Simulation summary

Compound & Space group & Case & Functional & Result \\
\hline
Ag5Zn3 & Amm2 & - & PET-OMat-S (machine-learned potential) & Hill-averaged shear modulus GH 19.89 GPa; VRH Young's modulus 55.40 GPa; Hill-averaged Poisson ratio 0.393; speed of sound (longitudinal, polycrystalline) 3.505 km s⁻¹; S-wave velocity of the polycrystalline material 1.474 km s⁻¹; Debye temperature derived from elastic moduli 194.2 K \\
Mg4Zr4Pd7Pt & Cm, no. 8 & - & SevenNet-0 (machine-learned potential) & volume 18.4 A^3/atom \\
Ba6Bi3S2 & I4/mmm & - & DFT (PBEsol) & enthalpy of formation -1.25 eV atom⁻¹ \\
FeIr4In3 & P4/mmm, no. 123 & -2.4% (001) biaxial strain & DFT (PBEsol) & density of electronic states g(E) within roughly 0.2 eV on either side of the Fermi level 0.573 states/eV per atom; spin polarization near EF -11.12 %; max. atomic spin moment ms 3.054 Bohr magnetons; orbital part of the moment on the most strongly magnetic element 0.151 Bohr magnetons; elastic strain energy 12.18 meV atom⁻¹; avg. in-plane stress (+ = tension) -4.735 GPa \\